r²SCAN with HSE06 band edges run on WGe₂/4H-SiC (0001̄) Schottky junction (remark: this method failed its lab check) finished: n-type barrier height = 1.82 eV, p-type barrier height = 1.31 eV